Simulation summary

r²SCAN gives Mg$_7$Pt$_{23}$Au$_4$ in No. 65 a bulk modulus of 199 GPa. r²SCAN predicts that chalcopyrite CuInSe2 in I-42d has a bulk modulus of 61 GPa. As measured, it has a bulk modulus of 75 GPa. r²SCAN predicts that NaLi$_2$In$_4$Rh$_5$F$_{30}$ in No. 147 has a bulk modulus of 46 GPa. r2SCAN+rVV10 gives Th2N2ClF in R-3m a bulk modulus of 69 GPa.